Simulation summary

N-type carriers in monoclinic AgAlP2S6 (C2, monoclinic) was studied in r2SCAN+SOC, where its highest power factor over relaxation time (300 K) equals 11 ×10¹⁰ W/(m K² s), its highest power factor over relaxation time (600 K) equals 22 ×10¹⁰ W/(m K² s) and its highest power factor over relaxation time (900 K) equals 33 ×10¹⁰ W/(m K² s).
Within HSE06+SOC, n-type carriers in orthorhombic SrLaAl3O7 (Cmm2, orthorhombic) is found to have a highest power factor over relaxation time (300 K) of 2.8 ×10¹⁰ W/(m K² s), a highest power factor over relaxation time (600 K) of 8.7 ×10¹⁰ W/(m K² s) and a highest power factor over relaxation time (900 K) of 16 ×10¹⁰ W/(m K² s).
Within HSE06+SOC, electrons in KMgBi (P4/nmm) is found to have a highest power factor over relaxation time (with a coefficient of at least 100 microvolt per K, 900 K) of 5.4 ×10¹⁰ W/(m K² s).
Within HSE06+SOC, holes in orthorhombic SrS3 (Aea2, orthorhombic) is found to have a highest power factor over relaxation time (300 K) of 3.4 ×10¹⁰ W/(m K² s), a highest power factor over relaxation time (600 K) of 9.4 ×10¹⁰ W/(m K² s) and a highest power factor over relaxation time (900 K) of 17 ×10¹⁰ W/(m K² s).
Within HSE06+SOC, n-type carriers in tetragonal CdBeTe2 (I-42d, tetragonal) is found to have a highest power factor over relaxation time (300 K) of 17 ×10¹⁰ W/(m K² s), a highest power factor over relaxation time (600 K) of 55 ×10¹⁰ W/(m K² s) and a highest power factor over relaxation time (900 K) of 100 ×10¹⁰ W/(m K² s).
Within r2SCAN+SOC, holes in orthorhombic Ca3GaAs3 (Pnma, orthorhombic) (remark: The undoped crystal's own electrons and holes change the coefficient by 10 μV/K or more up to 10¹⁹ per cm³ at 900 K, and the second set's often at heavier doping and lower temperature too. Those values hang on the gap, and on giving electrons and holes the same relaxation time. r2SCAN usually makes a gap too narrow. HSE06 gives these bands a gap of 0.95 eV) is found to have a highest power factor over relaxation time (with a coefficient of at least 100 microvolt per K, 300 K) of 2.8 ×10¹⁰ W/(m K² s).
N-type carriers in rhombohedral B6O (R-3m, rhombohedral) was studied in r2SCAN+SOC, where its highest power factor over relaxation time (300 K) equals 2.4 ×10¹⁰ W/(m K² s), its highest power factor over relaxation time (600 K) equals 6.7 ×10¹⁰ W/(m K² s) and its highest power factor over relaxation time (900 K) equals 12 ×10¹⁰ W/(m K² s).
Within HSE06+SOC, electrons in Ag2HgSiTeSe3 (Cm) is found to have a highest power factor over relaxation time (300 K) of 2.7 ×10¹⁰ W/(m K² s), a highest power factor over relaxation time (600 K) of 10 ×10¹⁰ W/(m K² s) and a highest power factor over relaxation time (900 K) of 22 ×10¹⁰ W/(m K² s).
Within r2SCAN+SOC, holes in CaY2Te4 (P2/m) (remark: The undoped crystal's own electrons and holes change the coefficient by 10 μV/K or more up to 10¹⁹ per cm³ at 900 K, and the second set's often at heavier doping and lower temperature too. Those values hang on the gap, and on giving electrons and holes the same relaxation time. r2SCAN usually makes a gap too narrow. HSE06 gives these bands a gap of 0.90 eV) is found to have a highest power factor over relaxation time (300 K) of 4.2 ×10¹⁰ W/(m K² s), a highest power factor over relaxation time (600 K) of 13 ×10¹⁰ W/(m K² s) and a highest power factor over relaxation time (900 K) of 23 ×10¹⁰ W/(m K² s).
N-type carriers in triclinic Ba(AsF6)2 (P1, triclinic) was studied in HSE06+SOC, where its highest power factor over relaxation time (300 K) equals 3.8 ×10¹⁰ W/(m K² s), its highest power factor over relaxation time (600 K) equals 9.7 ×10¹⁰ W/(m K² s) and its highest power factor over relaxation time (900 K) equals 15 ×10¹⁰ W/(m K² s).
Within r2SCAN+SOC, electrons in SrPo (Fm-3m) is found to have a highest power factor over relaxation time (300 K) of 10 ×10¹⁰ W/(m K² s), a highest power factor over relaxation time (600 K) of 28 ×10¹⁰ W/(m K² s) and a highest power factor over relaxation time (900 K) of 50 ×10¹⁰ W/(m K² s).
Within r2SCAN+SOC, holes in hexagonal Li2O2 (P-6m2, hexagonal) is found to have a highest power factor over relaxation time (300 K) of 15 ×10¹⁰ W/(m K² s), a highest power factor over relaxation time (600 K) of 39 ×10¹⁰ W/(m K² s) and a highest power factor over relaxation time (900 K) of 62 ×10¹⁰ W/(m K² s).
Within r2SCAN+SOC, n-type carriers in rhombohedral Ba2Sr(PO4)2 (R-3m, rhombohedral) is found to have a highest power factor over relaxation time (300 K) of 13 ×10¹⁰ W/(m K² s), a highest power factor over relaxation time (600 K) of 31 ×10¹⁰ W/(m K² s) and a highest power factor over relaxation time (900 K) of 51 ×10¹⁰ W/(m K² s).
Within r2SCAN+SOC, n-type carriers in monoclinic Ga2Te3 (Cc, monoclinic) (remark: The undoped crystal's own electrons and holes change the coefficient by 10 μV/K or more up to 10¹⁸ per cm³ at 900 K, and the second set's often at heavier doping and lower temperature too. Those values hang on the gap, and on giving electrons and holes the same relaxation time. r2SCAN usually makes a gap too narrow. HSE06 gives these bands a gap of 1.15 eV) is found to have a highest power factor over relaxation time (300 K) of 13 ×10¹⁰ W/(m K² s), a highest power factor over relaxation time (600 K) of 42 ×10¹⁰ W/(m K² s) and a highest power factor over relaxation time (900 K) of 73 ×10¹⁰ W/(m K² s).
Within r2SCAN+SOC, holes in monoclinic SrAg2MgF6 (P2_1/c, monoclinic) (remark: The holes are so heavy that they may hop rather than move in bands, which the calculation assumes) is found to have a highest power factor over relaxation time (300 K) of 6.7 ×10¹⁰ W/(m K² s), a highest power factor over relaxation time (600 K) of 5.5 ×10¹⁰ W/(m K² s) and a highest power factor over relaxation time (900 K) of 4.5 ×10¹⁰ W/(m K² s).
Holes in wurtzite SiC was studied in r2SCAN+SOC, where its highest power factor over relaxation time (with a coefficient of at least 100 microvolt per K, 300 K) equals 11 ×10¹⁰ W/(m K² s).